- TiAl (P4/mmm), randomly placed Al atoms on Ti sites, 2.9 per 100 lattice sites, or 6% of the Ti sites: PBEsol typical distance from Ti to the nearest Ti 2.78 Å, typical distance from Ti to the nearest Al 2.79 Å, typical distance from Al to the nearest Al 2.78 Å